Computed values

[PBE0@PBE] trigonal lead metaantimonate (P-31m, No. 162), -3% biaxial strain parallel to (0001): theoretical direct band gap = 4.823 eV
[HISS] triclinic C11H17NO3 (P1, No. 1): theoretical direct band gap = 6.357 eV
[optB86b-vdW] C2H6N10O2 (P-1), +1% biaxial strain in the (001) plane: theoretical direct band gap = 3.426 eV
[HSE06] trigonal Ga3B5N7P (P3m1, No. 156): theoretical direct band gap = 2.021 eV
[MS-B86bl] triclinic C10H6Br2N2O4 (P-1, No. 2), at a pressure of 1 GPa: theoretical direct band gap = 1.596 eV
[mTASK] hexagonal InGaO3 (P61, No. 169): theoretical direct band gap = 4.029 eV; vs experimental value: InGaO3 (β-Ga2O3 type, C2/m): band gap = 3.3 eV (approximate)
[HSE06] monoclinic Mg2Pb4I11Br (Pm, No. 6): theoretical direct band gap = 3.089 eV
[HSE06] monoclinic PbBi2Te2Se2 (P2/m, No. 10), ε_[100] = -1.5%, uniaxial: theoretical direct band gap = 0.814 eV
[PBEsol] trigonal RbLiGeF6 (P312, No. 149), +3% (11-20) biaxial strain, out-of-plane dimension fixed: theoretical direct band gap = 6.105 eV
[GW (G0W0@r²SCAN)] trigonal BaSbAsO6 (P-31m, No. 162): theoretical direct band gap = 5.526 eV
[HSE06] cubic CsVCl6 (F-43m, No. 216): theoretical direct band gap = 2.165 eV, G_VRH = 1.26 GPa, Young's modulus E in the Hill approximation = 3.45 GPa, elastic stiffness c11 = 5.66 GPa, elastic stiffness c12 = 4.03 GPa, elastic stiffness c44 = 1.68 GPa
[HSE06] orthorhombic Ag3BrI2 (Imm2, No. 44): theoretical direct band gap = 2.380 eV, hole eff. mass (directional harmonic avg.) = 0.525 mₑ